Simulation summary

When a GeIrRuSi(110) slab [P4mm] (4.1 Å film) is calculated with PBEsol, the surface energy per unit area is 1.69 J/m2.